First-principles data

a-Ge13Se50Te37 was studied in r²SCAN+rVV10 (remark: a learned potential made the glass), where its mass density (ρ) equals 4.882 g/cm^3, its elastic modulus equals 16.0 GPa, its CN_avg equals 2.35, its mean bond length ⟨d⟩ equals 2.533 Å and its energy of formation equals -0.0151 eV/atom.
a-Ge28Te60Se12 was studied in r²SCAN with HSE06's shift (remark: a learned potential made the glass; this method failed a lab check: Tauc gap, between like materials), where its theoretical Tauc band gap equals 0.673 eV.